DFT results

Q: What does PBE, unrelaxed give for KMn2PS (I4mm)?
A: The mean altermagnetic splitting ⟨ΔE⟩ (GGA-PBE) is 0.305 eV, the PBE maximum altermagnetic splitting ΔE_max is 0.84 eV and the largest on-site moment m_max in GGA-PBE is 3.38 μ_B.